1. CuAgIn (Ima2): r²SCAN B0 93 GPa
2. CaSc₂AlO (P4/mmm): r²SCAN B0 88 GPa
3. BiFeO4 (Cmmm): r2SCAN+U B0 177 GPa
4. Y₂ScAlO (P4/mmm): r²SCAN B0 94 GPa